| Crystal | Space group | Case | experiment | Method | Remark | Result |
|---|---|---|---|---|---|---|
| ScZrTe | P4/nmm | - | - | LDA | - | density of states within about 0.2 eV of the Fermi level 0.678 states/eV per atom |
| ordered HgSe$_{0.6}$Te$_{0.4}$ | #160 | on the lattice of Cd5Se3Te2 | - | r2SCAN | without LO-TO splitting | highest zone-center phonon 173 cm⁻¹ |
| BaAg$_{2}$PtSi | #107 | - | - | HSE06 | - | formation energy -0.38 eV per atom |
| PdPt$_{5}$ | #12 | - | - | r2SCAN | - | formation energy -0.02 eV per atom |
| Be4Te3Se | Amm2 | +2% biaxial strain in the (010) plane | - | PET-MAD-S 1.6+D3(BJ) (machine-learned potential) | - | energy relative to the unstrained cell 5.257 meV/atom; mean in-plane stress, positive in tension 1.868 GPa |
| PdWP2 | P63/mmc | on the lattice of NiWP2 | - | HSE06 | - | theoretical band gap 0.00 eV |
| CdGaAsS | #160 | - | - | DD-RSH-CAM | - | theoretical band gap 1.54 eV |
| KLiMg$_{3}$O$_{4}$ | #8 | - | - | r2SCAN | - | formation energy -2.46 eV per atom |
| HfSn$_{2}$S$_{6}$ | #148 | at 2 GPa | - | HSE06+D3(BJ) | - | lowest optical phonon at the zone centre (negative if imaginary) 39.85 cm⁻¹ |
| Sc$_{2}$Al$_{2}$GeO$_{8}$ | #12 | - | - | MACE-MPA-0+D3(BJ) (machine-learned potential) | - | elastic Debye temperature 624.7 K |
| TiGeSi | #22 | - | - | r2SCAN | - | density of states within about 0.2 eV of the Fermi level 0.346 states/eV per atom; Drude plasma energy (mean over directions) 5.142 eV; resistivity times mean free path, ρλ (mean over directions) 12.99 10⁻¹⁶ Ω m² |
| 4H-SiC | P63mc | - | electron mobility 400 cm²/(V s) (4H, 1e+18 carriers per cm³, approximate value), electron mobility 1000 cm²/(V s) (4H, in the basal plane), electron mobility 0.1 m²/(V s) (4H, along c), hole mobility 120 cm²/(V s) (4H, 300 K), hole mobility 120 cm²/(V s) (4H, in the basal plane, 298 K), hole mobility 115 cm²/(V s) (4H, along c, 298 K, light doping, 1e14 cm-3) | PBEsol on HSE06 bands + SOC | - | electron mobility at 300 K (mean over directions) 1241 cm²/(V s); electron mobility at 300 K (in the basal plane) 1170 cm²/(V s); electron mobility at 300 K (along c) 1383 cm²/(V s); hole mobility at 300 K (mean over directions) 126.8 cm²/(V s); hole mobility at 300 K (in the basal plane) 128.4 cm²/(V s); hole mobility at 300 K (along c) 123.6 cm²/(V s) |